Computed values

NaTa2Te4 (space group C2/m, #12)
functional: r2SCAN+rVV10
mean interband ε″ (800–2500 nm): 11

U2Al3C4 (space group P63/mmc)
functional: r2SCAN
product of resistivity and electron mean free path along the least favourable axis: 301 ×10⁻¹⁶ Ω m²